Computed values

At the GGA-PBEsol level, the TiPdGe (10-10) surface (space group P-62m) (thickness t = 15.1 Å) shows a specific surface energy of 2.04 J/m².

At the GGA-PBEsol level, the fergusonite yttrium orthoniobate (010) surface (thickness t = 5.5 Å) shows a specific surface energy of 1.29 J/m².

At the GGA-PBEsol level, the RuIr (11-20) surface (space group P-6m2) (thickness t = 4.1 Å) shows a specific surface energy of 3.56 J/m².

At the PET-OMat-S (machine-learned potential) level, the Re2N (10-10) surface (space group P63/mmc) (thickness t = 9.8 Å) shows a specific surface energy of 2.67 J/m².

At the GGA-PBE level, the (11-20) surface of CaHfO2F2 (space group R3m) (5.5 Å film) (remark: doubtful: it includes the strain energy of another functional's geometry) shows a specific surface energy of 0.57 J/m².

According to DFT-LDA, the MnPdTe2 (10-10) surface (space group P-3m1) (thickness t = 10.7 Å) (remark: doubtful: it includes the strain energy of another functional's geometry) has a specific surface energy of 0.74 J/m².

At the WC level, the Fe2PtNi (110) surface (space group Pmmm) (thickness t = 4.2 Å) (remark: doubtful: it includes the strain energy of another functional's geometry) shows a specific surface energy of 2.39 J/m².

According to WC, the InGa2N3 (100) surface (space group Cmc21) (thickness t = 9.9 Å) (remark: doubtful: it includes the strain energy of another functional's geometry) has a specific surface energy of 1.81 J/m².

According to PET-OMat-S (machine-learned potential), a (110)-oriented surface of Cu (copper) (thickness t = 9.0 Å) has a specific surface energy of 1.71 J/m². As measured, Cu (fcc, Fm-3m) has a mean surface energy of 1.7 J/m².

According to r²SCAN, the ZrTi2O (100) surface (space group Cmmm) (thickness t = 11.7 Å) has a specific surface energy of 1.95 J/m².

At the GGA-PBE level, the RuCuAl4 (11-20) surface (space group R-3m) (thickness t = 4.1 Å) shows a specific surface energy of 1.33 J/m².

According to WC, the (110) surface of B2 PtAl (space group Pm-3m) (6.6 Å film) (remark: doubtful: it includes the strain energy of another functional's geometry) has a specific surface energy of 1.25 J/m².

At the MACE-MPA-0 (machine-learned potential) level, the (100) surface of LaSbTe (space group P4/nmm) (8.8 Å film) shows a specific surface energy of 0.64 J/m².

At the RPBE level, the Hf2CrN3 (10-10) surface (space group P-3m1) (thickness t = 11.0 Å) (remark: doubtful: it includes the strain energy of another functional's geometry) shows a specific surface energy of 2.37 J/m².

At the GGA-PBE level, the PtPdSi (10-10) surface (space group P-62m) (thickness t = 22.4 Å) shows a specific surface energy of 1.52 J/m².

At the PET-OMAD-S (machine-learned potential) level, the SnGe2SeTe2 (11-20) surface (space group P3m1) (thickness t = 6.3 Å) shows a specific surface energy of 0.49 J/m².

At the SevenNet-0 (machine-learned potential) level, a (001)-oriented surface of PtS2 (platinum disulphide) (space group Pnnm) (thickness t = 3.7 Å) shows a specific surface energy of 0.14 J/m².

At the r²SCAN level, the AuCoAs2 (11-20) surface (space group P-3m1) (thickness t = 7.7 Å) (remark: doubtful: it includes the strain energy of another functional's geometry) shows a specific surface energy of 0.75 J/m².

According to DFT-LDA, the MgZnTe2 (11-20) surface (space group R3m) (thickness t = 4.4 Å) (remark: doubtful: it includes the strain energy of another functional's geometry) has a specific surface energy of 0.35 J/m².

At the DFT-LDA level, the C38-type manganese aluminum germanide (001) surface (thickness t = 5.8 Å) (remark: doubtful: it includes the strain energy of another functional's geometry) shows a specific surface energy of 1.60 J/m².

At the DFT-LDA level, the orthorhombic nickel monogermanide (100) surface (thickness t = 8.0 Å) (remark: doubtful: it includes the strain energy of another functional's geometry) shows a specific surface energy of 2.30 J/m².

According to GGA-PBEsol, the (100) surface of W3GeSi5 (space group Fmm2) (6.8 Å film) has a specific surface energy of 2.42 J/m².

According to PET-OMat-S (machine-learned potential), the Mn2InB2 (100) surface (space group Cmmm) (thickness t = 4.3 Å) has a specific surface energy of 2.16 J/m².

According to GGA-PBE, the Pb5S4Se (11-20) surface (space group R-3m) (thickness t = 6.4 Å) has a specific surface energy of 0.51 J/m².